| Crystal | Space group | Case | Theory | Remark | Hole effective mass mh* harmonically averaged over directions [mₑ] |
|---|---|---|---|---|---|
| ZnAs2F12 | P-1 | at 4.5 GPa | rev-vdW-DF2 | doubtful | 3.756 |
| C2H6Cd | P21/c | - | r2SCAN | doubtful | 1.694 |